Computed values

PET-OMat-S (machine-learned potential) run on Cd2HgMgS4 (Pmm2) finished: heat of formation = -0.71 eV/atom
LDA run on SnSeTe (P-3m1), on the lattice of TiSeTe finished: density of states within about 0.2 eV of the Fermi energy = 0.461 states/eV per atom
rVV10 run on trigonal Ga7AlS8 (No. 156), +1% axial strain in the [11-20] direction finished: total energy per atom referenced to zero strain = 0.666 meV/atom, uniaxial stress (tension positive) = 0.946 GPa
PBEsol run on monoclinic InTaSe4 (No. 13) finished: mean atomic volume = 24.1 Å^3/atom